DFT results

According to r2SCAN, SrHf(AsO₄)₂ [C2/m] has a formation energy per atom of -2.39 eV atom⁻¹.
According to r²SCAN+rVV10, TlCu2TcCl8 [P-1] has a formation energy per atom of -0.96 eV atom⁻¹.
At the r²SCAN+rVV10 level, HgAl2Se3 [C2/m] shows a formation energy per atom of -0.72 eV atom⁻¹.
At the r²SCAN+rVV10 level, MnAuSe2 [Ibam] shows a formation energy per atom of -0.43 eV atom⁻¹.
According to r2SCAN, Cu2RhO2(SeO4) [C2/c] has a formation energy per atom of -0.70 eV atom⁻¹.
According to r2SCAN, CeGdAs [I4/mmm] has a formation energy per atom of -1.17 eV atom⁻¹.
At the r2SCAN level, Na₃LiSb₂S₆ [C2/m] shows a formation energy per atom of -0.85 eV atom⁻¹.
At the r2SCAN level, K₂(SH)(SeH) [Pm] shows a formation energy per atom of -0.86 eV atom⁻¹.
According to r²SCAN+U, Fr₃PuF₇ [Cm] has a formation energy per atom of -3.38 eV atom⁻¹.
At the r²SCAN+rVV10 level, RaPb2Se3 [Immm] shows a formation energy per atom of -1.16 eV atom⁻¹.
According to r2SCAN, SrCaPb [Pnma] has a formation energy per atom of -0.76 eV atom⁻¹.
At the r2SCAN level, MoRh3Zn2 [P4/mmm] shows a formation energy per atom of -0.36 eV atom⁻¹.
At the r2SCAN level, IrSi₂ [Fm-3m] shows a formation energy per atom of -0.53 eV atom⁻¹.
According to r2SCAN, Gd2Mn3Cu9P7 [P-6] has a formation energy per atom of -0.57 eV atom⁻¹.
At the r²SCAN+rVV10 level, CHCuN7 [P212121] shows a formation energy per atom of 0.35 eV atom⁻¹.
According to r²SCAN+rVV10, PaPo₂ [Immm] has a formation energy per atom of -0.69 eV atom⁻¹.
At the r²SCAN+U level, TlPb2CeBr8 [P2/m] shows a formation energy per atom of -1.41 eV atom⁻¹.
According to r²SCAN+rVV10, CsAm₂Cl₈ [C2/m] has a formation energy per atom of -2.21 eV atom⁻¹.
According to r2SCAN, VNi3Pt3 [P63/m] has a formation energy per atom of -0.29 eV atom⁻¹.
At the r2SCAN level, BaLaGa [P4/nmm] shows a formation energy per atom of -0.43 eV atom⁻¹.
According to r2SCAN, V₃Ru₂Ga₂ [R-3m] has a formation energy per atom of -0.43 eV atom⁻¹.
According to r2SCAN, SrCu₃ [R-3m] has a formation energy per atom of -0.06 eV atom⁻¹.
At the r²SCAN+rVV10 level, K₂MnHf₂Te₆ [C2/m] shows a formation energy per atom of -1.00 eV atom⁻¹.
At the r²SCAN+rVV10 level, LiGeSbTe₃ [P3m1] shows a formation energy per atom of -0.34 eV atom⁻¹.